Crystal & Space group & System & Functional & Remark & Energy of substitution [eV] \\
\hline
PbZnS2 & P3m1 & substitutional chlorine impurity at the sulfur site (Cl_S) (site 4 of 4), 1 in 16 & rVV10 & - & -0.07 \\
Ag2CuAlSe4 & I-4 & substitutional indium impurity at the copper site (In_Cu), 1 in 4 & r²SCAN & - & -1.84 \\
MgPb2Se3 & P-3m1 & substitutional bismuth impurity at the selenium site (Bi_Se) (next to 6 Pb), 1 in 12 & PET-OMAD-S (machine-learned potential) & - & 2.03 \\
CaInAlF6 & P312 & substitutional sodium impurity at the calcium site (Na_Ca), 1 in 6 & SevenNet-l3i5 (machine-learned potential) & - & 2.57 \\
YSi2 & P6/mmm & Zn substituting for Si, 1 in 16 & SCAN & doubtful: it includes the strain energy of another functional's geometry & -1.00 \\
La2Y2Lu2O9 & P-3m1 & substitutional scandium impurity at the yttrium site (Sc_Y), 1 in 6 & r²SCAN & - & 0.57 \\
Ca2PdAl3 & P63/mmc & Sr substituting for Ca, 1 in 12 & rev-vdW-DF2 & doubtful: it includes the strain energy of another functional's geometry & 0.48 \\
Sc2S3 & Fddd & Sb substituting for Sc (site 1 of 2), 1 in 16 & LDA & doubtful: it includes the strain energy of another functional's geometry & 4.65 \\